Simulation summary

Si(100)-(2×1), with one H on each dimer atom, etch step (*Si)2(*SiH)Si(OH) + HF(g) → (*Si)(*SiH)SiF(OH) + *SiH (HF breaking the Si-Si back bond), 1.18 nm² cell; HSE06-D3(BJ)//r²SCAN+rVV10 (remark: its k-points omit Γ, so the gap may be too wide); calculated band gap of the thin slab before the reaction step, including surface states 2.09 eV; vacuum-referenced highest occupied eigenvalue of the slab prior to the step -5.39 eV; lowest unoccupied level of the slab relative to the vacuum level before reaction -3.30 eV; calculated electronic band gap of the thin slab in the transition structure, with surface states included 2.03 eV; calculated Eg of the thin slab with adsorbed products, surface states included 2.21 eV
AlN(101̄0) with NH₂ and H coadsorbed on all surface Al and N sites, respectively (one per site), reaction N-AlMe(OiPr)* + N → N-Al(OiPr)(CH2)* + NH (hydrogen abstraction by a radical; following N-H* + AlMe2(OiPr) → N-AlMe(OiPr)* + CH4; the grafted Al is bonded to one N and one NH2 of the surface), 0.93 nm² cell; HSE06-D3(BJ)//r²SCAN+rVV10; calculated thin-slab band gap including surface states before the reaction 4.92 eV; position of the slab's highest filled level on the vacuum scale prior to the reaction step -5.89 eV; slab LUMO energy relative to vacuum before the reaction step -0.97 eV; calculated thin-slab band gap with surface states for the activated complex 3.36 eV; calculated band gap of the thin slab after the reaction step (surface states included, any gas-phase product removed) 3.60 eV; slab HOMO energy vs. vacuum after reaction (any gas-phase product removed) -5.80 eV
β-Si3N4(0001) with 6.0 NH2 and 6.0 NH per nm², etch step (*N)2(*NH)Sn(NH2) + HCl(g) → (*N)2(*NH)SnCl + NH3(g) (HCl replacing NH2; Sn in place of the reacting Si atom), 1.50 nm² cell; HSE06-D3(BJ)//r²SCAN+rVV10 (remark: the saddle covers only a later part of the step); calculated electronic band gap of the thin slab in the transition structure, with surface states included 3.11 eV
fluorine-covered α-cristobalite SiO₂(101) at 4.9 F atoms/nm², etch step (*O)SiF3 + HF(g) + H2O(g) → *OH + H2O(g) + SiF4(g) (HF breaking the last Si-O back bond, with H2O as the proton's relay; once the site has reacted with 2 HF), 1.63 nm² cell; HSE06-D3(BJ)//r²SCAN+rVV10; calculated band gap of the thin slab before the reaction step, including surface states 8.10 eV; vacuum-referenced highest occupied eigenvalue of the slab prior to the step -10.12 eV; lowest unoccupied level of the slab relative to the vacuum level before reaction -2.02 eV; calculated band gap Eg of the thin slab after reaction (surface states included, any gas-phase product removed) 7.90 eV; slab HOMO energy vs. vacuum after reaction, with any gas-phase product removed -9.81 eV; E_LUMO of the reacted slab (E_vac = 0, any gas product removed) -1.91 eV
bare AlN (112̄0) surface, neutral C atom on N's site, 1.07 nm² cell; HSE06-D3(BJ)//r²SCAN+rVV10 (remark: its k-points omit Γ, so the gap may be too wide); calculated gap of the thin slab with its surface states (with C in the top atomic layer) 2.74 eV; highest occupied level of the slab (with C in the top atomic layer, relative to vacuum) -6.25 eV; lowest unoccupied level of the slab (with C in the top atomic layer, relative to vacuum) -3.51 eV; calculated gap of the thin slab with its surface states (with C in the second atomic layer) 1.66 eV; highest occupied level of the slab (with C in the second atomic layer, relative to vacuum) -6.26 eV; lowest unoccupied level of the slab (with C in the second atomic layer, relative to vacuum) -4.60 eV
a-Al₂O₃ (7.2 F/nm²), etch step *AlF + HF(g) → *AlF-F + H (on 1 O) (HF splitting its H-F bond), at a site with one Al that starts bonded to F at 1.78, O at 1.80, O at 1.88, O at 1.88 and O at 1.88 Å, 1.11 nm² cell; r²SCAN+rVV10 (remark: a surface atom is also pulled from its site; one patch of a glass that a learned potential made; one site of one small amorphous model; the surface is metastable, as it has a lower form); calculated Eg of the thin slab with adsorbed products, surface states included 4.61 eV
(2×1)-reconstructed Si₀.₅Ge₀.₅(100) surface with each dimer atom terminated by one fluorine atom, etch step (*GeF)(*Si)2SiF + HF(g) → (*Si)2SiF2 + *GeHF (HF breaking the Si-Ge dimer bond), at the Si that starts bonded to F at 1.60, Si at 2.35, Si at 2.36 and Ge at 2.47 Å, whose 2.47 Å bond breaks, 1.22 nm² cell; HSE06-D3(BJ)//r²SCAN+rVV10 (remark: its k-points omit Γ, so the gap may be too wide; one random arrangement of the alloy); calculated band gap of the thin slab before the reaction step, including surface states 1.82 eV; vacuum-referenced highest occupied eigenvalue of the slab prior to the step -7.38 eV; lowest unoccupied level of the slab relative to the vacuum level before reaction -5.55 eV; calculated electronic band gap of the thin slab in the transition structure, with surface states included 1.80 eV; calculated Eg of the thin slab with adsorbed products, surface states included 1.92 eV
bare rutile SnO₂(110) slab, etch step HCl(g) → Cl (on 1 Sn) + H (on 1 O) (HCl splitting its H-Cl bond, starting over Sn and O), 1.29 nm² cell; HSE06-D3(BJ)//r²SCAN+rVV10 (remark: sensitive to the slab's thickness); calculated band gap of the thin slab before the reaction step, including surface states 2.39 eV; vacuum-referenced highest occupied eigenvalue of the slab prior to the step -8.66 eV; lowest unoccupied level of the slab relative to the vacuum level before reaction -6.28 eV; calculated Eg of the thin slab with adsorbed products, surface states included 2.42 eV
monolayer MoS2, with one top S in 16 missing, etch step SF6(g) → F (on 3 Mo) + SF5 (near the surface, with no covalent bond to it), where the SF5 is held as an anion (SF6 breaking its S-F bond), 1.40 nm² cell; HSE06-D3(BJ)//r²SCAN+rVV10 (remark: its k-points omit Γ, so the gap may be too wide); calculated band gap of the thin slab before the reaction step, including surface states 1.68 eV; vacuum-referenced highest occupied eigenvalue of the slab prior to the step -6.28 eV; lowest unoccupied level of the slab relative to the vacuum level before reaction -4.60 eV; calculated electronic band gap of the thin slab in the transition structure, with surface states included 1.42 eV; calculated Eg of the thin slab with adsorbed products, surface states included 1.35 eV
Ge(100)-(2×1), with one F on each dimer atom, etch step (*Ge)2(*GeF)GeF + F2(g) → (*Ge)2GeF2 + *GeF2 (F2 breaking the Ge-Ge dimer bond), 1.28 nm² cell; HSE06-D3(BJ)//r²SCAN+rVV10 (remark: its k-points omit Γ, so the gap may be too wide); calculated band gap of the thin slab before the reaction step, including surface states 1.74 eV; vacuum-referenced highest occupied eigenvalue of the slab prior to the step -7.59 eV; lowest unoccupied level of the slab relative to the vacuum level before reaction -5.85 eV; calculated band gap Eg of the thin slab after reaction (surface states included, any gas-phase product removed) 1.75 eV; slab HOMO energy vs. vacuum after reaction, with any gas-phase product removed -7.61 eV; E_LUMO of the reacted slab (E_vac = 0, any gas product removed) -5.86 eV
GaN(101̄0) with coadsorbed NH₂ (one on each surface Ga) and H (one on each surface N), etch step *NH + HCl(g) → Cl (on 1 Ga) + *NH-H (HCl splitting its H-Cl bond), 0.99 nm² cell; r²SCAN+rVV10 (remark: the saddle covers only a later part of the step); calculated electronic band gap of the thin slab in the transition structure, with surface states included 2.57 eV
ZrO₂(1̄11) (monoclinic, clean surface), etch step F2(g) → F (on 1 O and 1 Zr) + F (on 1 Zr) (F2 breaking its F-F bond), 1.33 nm² cell; r²SCAN+rVV10; calculated band gap of the thin slab before the reaction step, including surface states 4.16 eV; calculated Eg of the thin slab with adsorbed products, surface states included 2.83 eV
H-terminated 4H-SiC(0001̄), neutral S atom on C's site, 0.98 nm² cell; HSE06-D3(BJ)//r²SCAN+rVV10 (remark: a state is metallic, and so sensitive to the k-mesh; its electronic state is in doubt; its k-points omit Γ, so the gap may be too wide); calculated gap of the thin slab with its surface states (with S in the top atomic layer, without that site's H) 0.00 eV
4H-SiC(0001), with one H on each top Si atom, etch step (*C)3SiH + H2O(g) + H2O(g) → (*C)3Si(OH) + H2(g) + H2O(g) (H2O replacing H, with a second H2O as the proton's relay), 0.98 nm² cell; r²SCAN+rVV10 (remark: on the hexagonally stacked one of this polytype's two terraces); calculated band gap of the thin slab before the reaction step, including surface states 2.84 eV; calculated electronic band gap of the thin slab in the transition structure, with surface states included 2.80 eV; calculated band gap Eg of the thin slab after reaction (surface states included, any gas-phase product removed) 2.82 eV